First-principles data

With r2SCAN meta-GGA, we obtain for Ti3Sc (space group P63/mmc) a mean atomic volume of 18.8 Å3/atom. With HSEsol, we obtain for AlIr2TiY (space group I-4m2) a mean atomic volume of 17.9 Å3/atom. Calculations on zirconium diselenide (space group R-3m) (external pressure of 4 GPa) with r2SCAN+rVV10 yield a mean atomic volume of 24.0 Å3/atom. With r2SCAN+rVV10, we obtain for Zr2Mo3Ir (space group R-3m) a mean atomic volume of 17.6 Å3/atom.